DFT results

Within PBEsol, NbWCr2N2 [P4/nmm, no. 129] (-1.5% equibiaxial strain in (100)) is found to have a volume of 10.5 A^3/atom.

Within PET-OMat-S (machine-learned potential), CuF [F-43m] is found to have a volume of 14.3 A^3/atom.

AgIn [P-6m2, no. 187] was studied in PBE, where its wavenumber of the lowest-lying optical phonon at the Brillouin zone centre (negative if imaginary) equals 64.19 1/cm.

CdHg2Te3 [C2, no. 5] (uniaxial strain ∥ [100]: -1.5%) was studied in PBE (remark: doubtful), where its average electronic part of the relative permittivity equals 11.49 and its directionally averaged long-wavelength refractive index equals 3.389.

Within PBEsol, Ge2SiC [P-4m2] (+1% biaxial strain in the (100) plane) is found to have a calculated E_gap of 0.00 eV.

NbMoS2Se2 [P3m1, no. 156] was studied in PBE+D3(BJ), where its volume equals 19.2 A^3/atom.

Within PBE, ordered Sc0.8In0.2N [Immm, no. 71] is found to have a longest Sc–X distance (X = first-shell neighbor) of 2.286 angstrom.

Within PBE, CoFe [Pm-3m, no. 221] is found to have a DOS within ~0.2 eV of E_F of 0.723 states/eV per atom, a mean magnitude of the group velocity on the Fermi surface of 3.472 10⁵ m/s, a near-E_F spin polarization of -62.24 % and a maximum site-projected spin moment of 2.716 Bohr magnetons. When CoFe (Pm-3m) is measured, the ordered moment is 2.9 μB (for Fe).

ScP2S4I [P4/mmm] (at 1.5 GPa) was studied in PBEsol+SOC, where its DOS within ~0.2 eV of E_F equals 0.286 states/eV per atom.

Fe [Fd-3m, no. 227] was studied in PBE+rVV10L, where its magnetization M equals 2.34 μB/atom. In experiments on Fe (cubic), the saturation moment per atom is 2.23 μB.

Within PBE+D3(BJ), Au5Ag6In3 [P3m1, no. 156] is found to have a DOS within ~0.4 eV of E_F of 0.267 states/eV per atom.

Within PBEsol, CrNbN2 [R-3m, no. 166] is found to have a volume of 9.4 A^3/atom.

Within LDA, PbMg5S3Se3 [Cm, no. 8] is found to have a volume of 25.4 A^3/atom.

Within PET-OMat-S (machine-learned potential), BaTlSiH [P3m1, no. 156] is found to have a wavenumber of the lowest-lying optical phonon at the Brillouin zone centre (negative if imaginary) of 76.23 1/cm.

Mg2SnGeO6 [R3, no. 146] was studied in PBEsol, where its wavenumber of the lowest-lying optical phonon at the Brillouin zone centre (negative if imaginary) equals 168.9 1/cm, its average electronic part of the relative permittivity equals 3.767, its directionally averaged long-wavelength refractive index equals 1.941 and its optical birefringence (extraordinary minus ordinary) equals -0.101.

SrBaTi2O6 [Amm2, no. 38] was studied in vdW-DF-cx, where its effective mass of electrons equals 0.61 m_e.